First-principles data

Task: estimate the r2SCAN+D3(BJ) result for Sc2InN3 (P-3m1) (+1% biaxial strain in the (0001) plane).
Answer: strain energy per atom 3.465 meV per atom and mean in-plane normal stress in the tension-positive convention 4.683 GPa

Task: estimate the PBE result for HfTiO4 (Cm) (+2% uniaxial strain along [010]).
Answer: strain energy per atom 3.156 meV per atom and uniaxial stress σ (positive in tension) 3.746 GPa

Task: estimate the PET-MAD-S 1.6 (machine-learned potential) result for half-Heusler zirconium nickel tin (-1% biaxial strain in the (001) plane).
Answer: strain energy per atom 3.248 meV per atom and mean in-plane normal stress in the tension-positive convention -2.752 GPa

Task: estimate the PBE+D3(BJ) result for face-centered tetragonal indium (+3.6% biaxial strain in the (001) plane, other dimensions held) (remark: doubtful).
Answer: strain energy per atom 16.73 meV per atom

Task: estimate the PET-OMAD-S (machine-learned potential) result for Li4SrSe2I2 (P4/mmm) (+1% uniaxial strain along [110]).
Answer: strain energy per atom 0.334 meV per atom and uniaxial stress σ (positive in tension) 0.414 GPa

Q: What does PBEsol give for Li<sub>2</sub>CdSiTe<sub>4</sub> (#82) (+2.25% shear strain between [100] and [001]) (remark: doubtful: it includes the strain energy of another functional's geometry)?
A: The strain energy per atom is 0.714 meV per atom.

Task: estimate the MACE-MPA-0 (machine-learned potential) result for Sn<sub>2</sub>Ge<sub>5</sub>Si<sub>5</sub> (#156) (+2% uniaxial strain along [11-20]).
Answer: strain energy per atom 2.493 meV per atom and uniaxial stress σ (positive in tension) 1.657 GPa

Task: estimate the PET-OMAD-S (machine-learned potential) result for ZrTiTa<sub>2</sub>Ir<sub>4</sub>Si<sub>4</sub> (#6) (-2% biaxial strain in the (001) plane).
Answer: strain energy per atom 14.19 meV per atom and mean in-plane normal stress in the tension-positive convention -7.816 GPa

Q: What does PET-OMat-S (machine-learned potential) give for ordered Ga<sub>0.5</sub>Al<sub>0.5</sub>P (#160) (+3.6% shear strain between [0001] and [1-100])?
A: The strain energy per atom is 3.242 meV per atom and the shearing stress is 1.346 GPa.

Q: What does PET-OMAD-S (machine-learned potential) give for GeTiO4 (P-421m) (-0.8% biaxial strain in the (001) plane)?
A: The strain energy per atom is 1.331 meV per atom and the mean in-plane normal stress in the tension-positive convention is -2.734 GPa.

Task: estimate the SevenNet-0 (machine-learned potential) result for TiNb2TaO8 (Pm) (+3.6% biaxial strain in the (010) plane).
Answer: strain energy per atom 26.50 meV per atom and mean in-plane normal stress in the tension-positive convention 9.055 GPa

Task: estimate the LDA result for Sr<sub>3</sub>ZrTi<sub>2</sub>O<sub>9</sub> (#65) (-0.75% biaxial strain in the (001) plane).
Answer: strain energy per atom 2.051 meV per atom and mean in-plane normal stress in the tension-positive convention -3.293 GPa

Q: What does MACE-MPA-0 (machine-learned potential) give for ordered Hf<sub>0.6</sub>Ti<sub>0.4</sub>N (#166) (+0.5% uniaxial strain along [11-20])?
A: The strain energy per atom is 0.282 meV per atom and the uniaxial stress σ (positive in tension) is 1.662 GPa.

Task: estimate the EAM (force field) result for W<sub>3</sub>Ag (#10) (+2% biaxial strain in the (010) plane).
Answer: strain energy per atom 17.96 meV per atom and mean in-plane normal stress in the tension-positive convention 8.401 GPa

Q: What does MACE-MPA-0+D3(BJ) (machine-learned potential) give for Ga<sub>2</sub>NAs (#156) (-1.2% biaxial strain in the (0001) plane)?
A: The strain energy per atom is 1.881 meV per atom and the mean in-plane normal stress in the tension-positive convention is -1.487 GPa.

Q: What does CHGNet 0.3.0 (machine-learned potential) give for AlGaB<sub>4</sub>N<sub>6</sub> (#6) (-2% biaxial strain in the (001) plane)?
A: The strain energy per atom is 9.505 meV per atom and the mean in-plane normal stress in the tension-positive convention is -9.930 GPa.

Q: What does MACE-MPA-0 (machine-learned potential) give for ordered Sn<sub>0.1</sub>Si<sub>0.4</sub>Ge<sub>0.5</sub> (#44) (+3% shear strain between [001] and [100])?
A: The strain energy per atom is 2.898 meV per atom and the shearing stress is 1.347 GPa.

Q: What does Stillinger-Weber (force field) give for Cd6S3Se2Te (P3m1) (-0.75% biaxial strain in the (0001) plane)?
A: The strain energy per atom is 1.098 meV per atom and the mean in-plane normal stress in the tension-positive convention is -0.882 GPa.

Q: What does MACE-MPA-0 (machine-learned potential) give for RuCu4Al10 (R-3m) (+1.6% biaxial strain in the (0001) plane)?
A: The strain energy per atom is 4.639 meV per atom and the mean in-plane normal stress in the tension-positive convention is 2.784 GPa.

Task: estimate the PBE result for Nb<sub>6</sub>As<sub>5</sub>P (#5) (+3% biaxial strain in the (001) plane, other dimensions held).
Answer: strain energy per atom 36.21 meV per atom and mean in-plane normal stress in the tension-positive convention 10.47 GPa

Q: What does PET-MAD-S 1.6 (machine-learned potential) give for a 2D form of PbSnS<sub>2</sub> (+0.75% biaxial strain in its plane)?
A: The strain energy per atom is 0.668 meV per atom and the average in-plane stress σ<sub>2D</sub> (+ tensile, − compressive) is 0.321 N/m.

Q: What does Tersoff (force field) give for ordered Si<sub>0.5</sub>Ge<sub>0.5</sub> (#8) (+1.5% shear strain between [010] and [001])?
A: The strain energy per atom is 0.751 meV per atom and the shearing stress is 0.753 GPa.

Q: What does PET-OMat-S (machine-learned potential) give for IrCo<sub>4</sub>Ni<sub>2</sub> (#8) (+3.6% shear strain between [100] and [010])?
A: The strain energy per atom is 3.610 meV per atom and the shearing stress is 2.792 GPa.

Q: What does PBEsol give for Na4BrCl3 (Pm-3m) (+4.5% biaxial strain in the (001) plane, other dimensions held)?
A: The strain energy per atom is 13.49 meV per atom and the mean in-plane normal stress in the tension-positive convention is 2.100 GPa.